Computed values

Task: estimate the LC-ωPBE-D3(BJ)/SMD//B3LYP-D4 result for the aqueous cleavage of the Si-N bond of SiF3-NHSi(CH3)3 (a cluster model of SiCN) by HF2⁻ (3 further explicit waters, etchant at 1 mol/L, associative path) (remark: this method missed its lab check).
Answer: free energy of the fourth transition state (Si–N bond breaking with hydrogen transfer) with respect to the isolated reactants at 25 °C -5.6 kJ/mol and product-complex free energy at 25 °C, referenced to the free reactants -78.1 kJ/mol

Q: What does ωB97M-V/SMD//B3LYP-D4 give for the aqueous cleavage of the Si-N bond of SiF3-N(SiH3)2 (a cluster model of silicon nitride) by HF (1 further explicit water, etchant at 1 mol/L, associative path) (remark: this method missed its lab check; no saddle was found, so a constrained structure stands in for it)?
A: The ΔG_TS4 relative to the sum of the isolated reactants (Si-N scission, T = 25 °C) is -0.2 kJ/mol.

Task: estimate the ωB97M-V/C-PCM//B3LYP-D4 result for the aqueous cleavage of the Si-O bond of Si(OSi(OH)3)F2-OSi(OH)3 (a cluster model of SiO2) by HF2⁻ (associative pathway, 3 additional explicit waters, etchant concentration 1 mol/L) (remark: this method missed its lab check).
Answer: ΔG_TS4 relative to the sum of the isolated reactants (Si-O scission, T = 25 °C) -2.6 kJ/mol and product-complex free energy at 25 °C, referenced to the free reactants -27.0 kJ/mol

Q: What does LC-ωPBE-D3(BJ)/SMD//B3LYP-D4 give for the aqueous cleavage of the Si-N bond of Si(NH2)F2-N(SiH3)2 (a cluster model of silicon nitride) by H3PO4 with H3O⁺ (3 further explicit waters, etchant at 1 mol/L, its parts already together, associative path) (remark: this method missed its lab check; in ωB97M-V/SMD it lies below a neighboring minimum, so is no barrier from that side)?
A: The ΔG(isolated reactants → H-transfer TS4) at 25 °C is -67.3 kJ/mol.

Task: estimate the PBE0-D3(BJ)/SMD//B3LYP-D4 result for Si–N bond cleavage by aqueous H2F3⁻ in the silicon nitride cluster model Si(NH2)F2-N(SiH3)2 (associative pathway, 3 additional explicit waters, etchant concentration 1 mol/L) (remark: this method missed its lab check).
Answer: fourth transition-state free energy with respect to infinitely separated reactants (2 hydrogen transfers, 25 °C) -42.8 kJ/mol, ΔG of adduct intermediate IM4 with respect to the separate reactants at 25 °C -76.3 kJ/mol, relative Gibbs energy of transition state 5 (Si–N scission, 25 °C, separated reactants = 0) -51.4 kJ/mol and product-complex free energy at 25 °C, referenced to the free reactants -120.8 kJ/mol

Task: estimate the LC-ωPBE-D3(BJ)/SMD//B3LYP-D4 result for the tin silicate model compound SiF3-OSn(OH)3 undergoing Si–O cleavage by HF2⁻ in aqueous medium (associative pathway, 3 additional explicit waters, etchant concentration 1 mol/L) (remark: this method missed its lab check; in ωB97M-V/SMD it lies below a neighboring minimum, so is no barrier from that side; includes the metal's uptake of water; the metal may hold too few waters; forms with a further bridge, which can be much lower, were left out).
Answer: fourth transition-state free energy with respect to infinitely separated reactants (2 hydrogen transfers, 25 °C) -65.4 kJ/mol

Q: What does LC-ωPBE-D3(BJ)/SMD//B3LYP-D4 give for HF2⁻-induced splitting of Sc(OH)F(H2O)-OSc(OH)2(H2O) (Sc2O3 model cluster) at its Sc–O bond under aqueous conditions (explicit solvation by 3 further H2O, 1 mol dm⁻³ etchant, mechanism in which the metal first coordinates the new ligand) (remark: this method missed its lab check; includes the metal's uptake of water; the metal may hold too few waters; forms with a further bridge, which can be much lower, were left out)?
A: The ΔG_TS4 relative to the sum of the isolated reactants (Sc-O scission, T = 25 °C) is -86.7 kJ/mol and the product-complex free energy at 25 °C, referenced to the free reactants is -115.0 kJ/mol.

Q: What does DLPNO-CCSD(T)/CBS//B3LYP-D4 plus ωB97M-V/SMD solvation give for H3PO4-mediated Si–N bond cleavage in the Si(NH2)2(OH)-NHSiH3 cluster model of SiN_x in water (no further explicit solvent waters, etchant at 1 M, associative pathway) (remark: this method missed its lab check)?
A: The ΔG_TS4 relative to the sum of the isolated reactants (Si-N scission, T = 25 °C) is -28.3 kJ/mol and the product-complex free energy at 25 °C, referenced to the free reactants is -63.0 kJ/mol.

Q: What does ωB97M-V/SMD//B3LYP-D4 give for H3PO4-assisted hydrolysis of the Si–N bond in the SiBN cluster model Si(NH2)3-NHBH2 in aqueous solution (associative pathway, 3 additional explicit waters, etchant concentration 1 mol/L) (remark: this method missed its lab check)?
A: The free energy of the fourth TS referenced to the isolated reactants, Si-O forming, H transferred, T = 25 °C is -13.6 kJ/mol, the ΔG of adduct intermediate IM4 with respect to the separate reactants at 25 °C is -88.0 kJ/mol, the ΔG‡ of TS5 measured from the separated reactants (H-transfer step, 25 °C) is -17.2 kJ/mol, the ΔG of the fifth intermediate (adduct) vs. separated reactants at 25 °C is -20.5 kJ/mol, the ΔG‡ of the Si-N bond-breaking transition state TS6 with respect to the separated reactants at 25 °C is -10.3 kJ/mol and the product-complex free energy at 25 °C, referenced to the free reactants is -128.3 kJ/mol.

Q: What does PBE0-D3(BJ)/SMD//B3LYP-D4 give for the reaction in water in which HO2⁻ retains its O–O bond while cleaving the Al–O bond of an Al(OH)2(H2O)-OAl(OH)2(H2O) cluster used to model Al2O3 (explicit solvation by 3 further H2O, 1 mol dm⁻³ etchant, mechanism in which the metal first coordinates the new ligand) (remark: this method missed its lab check; includes the metal's uptake of water; the metal may hold too few waters; forms with a further bridge, which can be much lower, were left out)?
A: The ΔG_TS4 relative to the sum of the isolated reactants (Al-O scission, T = 25 °C) is -18.3 kJ/mol and the product-complex free energy at 25 °C, referenced to the free reactants is -43.6 kJ/mol.

Task: estimate the ωB97M-V/SMD//B3LYP-D4 result for Si–Si scission by aqueous NH4⁺/HF2⁻ in SiHF2-SiH3 (Si cluster model) (microsolvated by 3 additional H2O, c(preassociated etchant) = 1 mol/L, associative path) (remark: this method missed its lab check; in ωB97M-V/SMD it lies below a neighboring minimum, so is no barrier from that side).
Answer: fourth transition-state free energy with respect to infinitely separated reactants (2 hydrogen transfers, 25 °C) 26.8 kJ/mol

Q: What does PBE0-D3(BJ)/SMD//B3LYP-D4 give for H3PO4-mediated Si–O bond scission in the SiO2 model cluster SiF3-OSiH3 in water (associative pathway, 4 additional explicit waters, etchant concentration 1 mol/L) (remark: this method missed its lab check)?
A: The ΔG(isolated reactants → H-transfer TS4) at 25 °C is 33.4 kJ/mol, the ΔG of adduct intermediate IM4 with respect to the separate reactants at 25 °C is 23.9 kJ/mol, the relative Gibbs energy of transition state 5 (Si–O scission, 25 °C, separated reactants = 0) is 46.9 kJ/mol and the product-complex free energy at 25 °C, referenced to the free reactants is 27.5 kJ/mol.